At the r²SCAN level, an O atom (bonded to 1 In and 2 Ga at 1.85 to 2.19 Å) in amorphous InGaZnO4 with a low mass density of 5.53 g cm⁻³ (no defects, quench #1) (remark: such values missed their lab check; a learned potential made the glass) shows a ¹⁷O quadrupole coupling C_Q (eQV_zz/h) of 6.93 MHz and an asymmetry parameter of the nuclear quadrupole interaction of 0.23.